HSE06 hybrid DFT gives orthorhombic silver aluminum diselenide in Amm2, No. 38 (remark: doubtful: it includes the strain energy of another functional's geometry) a total-energy difference E − E(ordered I-42d) of 158.7 meV atom⁻¹. HSE06 hybrid DFT predicts that orthorhombic ordered AlP0.5Sb0.5 in Fdd2, No. 43 (chemically ordered, I-4) has a total-energy difference E − E(ordered I-42d) of 0.000 meV atom⁻¹. GGA-PBEsol gives orthorhombic ordered In0.5Ga0.5Bi in Ama2, No. 40 a total-energy difference E − E(ordered I-42d) of 5.882 meV atom⁻¹. GFN1-xTB (tight binding) predicts that Al2PAs in P1 has a total-energy difference E − E(ordered I-42d) of 3.428 meV atom⁻¹. MS2 predicts that MgZnSe2 in Pmm2 (remark: doubtful: it includes the strain energy of another functional's geometry) has a total-energy difference E − E(ordered I-42d) of 4.615 meV atom⁻¹. DFT-LDA gives orthorhombic copper aluminum sulfide in Pmn21, No. 31 (remark: doubtful: it includes the strain energy of another functional's geometry) a total-energy difference E − E(ordered I-42d) of 92.69 meV atom⁻¹. MS1 predicts that monoclinic lithium metaaluminate in Cm, No. 8 (remark: doubtful: it includes the strain energy of another functional's geometry) has a total-energy difference E − E(ordered I-42d) of 102.7 meV atom⁻¹. GGA-PBEsol predicts that orthorhombic Ga2GeTe in Fdd2, No. 43 (chemically ordered, I-4) has a total-energy difference E − E(ordered I-42d) of 0.001 meV atom⁻¹. WC predicts that orthorhombic CuAsN2 in Fdd2, No. 43 (chemically ordered, I-4) (remark: doubtful: it includes the strain energy of another functional's geometry) has a total-energy difference E − E(ordered I-42d) of -0.013 meV atom⁻¹. HSE06 hybrid DFT predicts that Mg2STe in P-4m2 has a total-energy difference E − E(ordered I-42d) of 24.83 meV atom⁻¹. DFT-LDA gives orthorhombic zinc tin diarsenide in Ama2, No. 40 (remark: doubtful: it includes the strain energy of another functional's geometry) a total-energy difference E − E(ordered I-42d) of 18.48 meV atom⁻¹. r2SCAN meta-GGA gives monoclinic copper(I) gallium oxide in C2, No. 5 (chemically ordered, I-4) (remark: doubtful: it includes the strain energy of another functional's geometry) a total-energy difference E − E(ordered I-42d) of -7.933 meV atom⁻¹. MACE-MPA-0 (machine-learned potential) gives orthorhombic In2SnSe in Pmn21, No. 31 a total-energy difference E − E(ordered I-42d) of 28.99 meV atom⁻¹. HSE06 hybrid DFT gives monoclinic Ga2SiSe in Cm, No. 8 (remark: doubtful: it includes the strain energy of another functional's geometry) a total-energy difference E − E(ordered I-42d) of 56.94 meV atom⁻¹. DFT-LDA gives orthorhombic zinc germanium diarsenide in Ama2, No. 40 (remark: doubtful: it includes the strain energy of another functional's geometry) a total-energy difference E − E(ordered I-42d) of 32.69 meV atom⁻¹. r2SCAN+rVV10 predicts that ZnGeP2 in Pmn21 (remark: doubtful: it includes the strain energy of another functional's geometry) has a total-energy difference E − E(ordered I-42d) of 67.95 meV atom⁻¹. GGA-PBEsol gives chalcopyrite CdGeP2 in I-42d (I-4 order) a total-energy difference E − E(ordered I-42d) of 0.000 meV atom⁻¹. RPA@r2SCAN predicts that monoclinic cadmium silicon diarsenide in Cm, No. 8 (remark: doubtful: it includes the strain energy of another functional's geometry) has a total-energy difference E − E(ordered I-42d) of 208.7 meV atom⁻¹. r2SCAN+rVV10 predicts that CdSnAs2 in Pmn21 (remark: doubtful: it includes the strain energy of another functional's geometry) has a total-energy difference E − E(ordered I-42d) of 50.89 meV atom⁻¹. HSE06 hybrid DFT gives orthorhombic Ta2Co2AlAs in Pmn21, No. 31 a total-energy difference E − E(ordered I-42d) of 12.09 meV atom⁻¹. HSE06 hybrid DFT predicts that orthorhombic ordered Ga0.5Al0.5Bi in Ama2, No. 40 (remark: doubtful: it includes the strain energy of another functional's geometry) has a total-energy difference E − E(ordered I-42d) of -1.576 meV atom⁻¹. MACE-MPA-0 (machine-learned potential) gives orthorhombic copper aluminum telluride in Pmm2, No. 25 a total-energy difference E − E(ordered I-42d) of 10.07 meV atom⁻¹. SevenNet-0 (machine-learned potential) gives monoclinic CuGeP2 in Cm, No. 8 a total-energy difference E − E(ordered I-42d) of 39.28 meV atom⁻¹. HSE06 hybrid DFT predicts that orthorhombic silver gallium diselenide in Pmn21, No. 31 (remark: doubtful: it includes the strain energy of another functional's geometry) has a total-energy difference E − E(ordered I-42d) of 94.45 meV atom⁻¹. r2SCAN meta-GGA gives orthorhombic ordered Cd0.5Zn0.5Te in Pmm2, No. 25 a total-energy difference E − E(ordered I-42d) of 8.384 meV atom⁻¹. r2SCAN meta-GGA gives MgGeP2 in P-4m2 a total-energy difference E − E(ordered I-42d) of 68.18 meV atom⁻¹. PBEsol+D3(BJ) gives orthorhombic silver aluminum disulfide in Aem2, No. 39 (remark: doubtful: it includes the strain energy of another functional's geometry) a total-energy difference E − E(ordered I-42d) of 64.65 meV atom⁻¹. HSE06 hybrid DFT gives monoclinic silver aluminium telluride in Cm, No. 8 (remark: doubtful: it includes the strain energy of another functional's geometry) a total-energy difference E − E(ordered I-42d) of 133.1 meV atom⁻¹. LC-ωPBE gives orthorhombic Hf2Pt2GaBi in Pmm2, No. 25 (remark: doubtful: it includes the strain energy of another functional's geometry) a total-energy difference E − E(ordered I-42d) of -4.196 meV atom⁻¹. N12 predicts that InAlBi2 in Amm2 (remark: doubtful: it includes the strain energy of another functional's geometry) has a total-energy difference E − E(ordered I-42d) of 9.781 meV atom⁻¹. PET-MAD-S 1.6 (machine-learned potential) gives orthorhombic lithium aluminum diselenide in Pmm2, No. 25 a total-energy difference E − E(ordered I-42d) of 21.42 meV atom⁻¹. GGA-PBEsol gives CuInS2 in Aem2 (remark: doubtful: it relaxed to a cell whose proportions differ from the given one's by over 8%) a total-energy difference E − E(ordered I-42d) of 30.79 meV atom⁻¹.